Simulation summary

With ωB97M-V/SMD//B3LYP-D4 with no outer waters, we obtain for aqueous [Ni(C2O4)(H2O)4] (octahedral, triplet, ligand bound by 2 carboxyl O; ligand, in any protonation state: oxalate) a Ni–O(carboxy) WBI of 0.20 and a Wiberg index of the nickel–water bond of 0.15.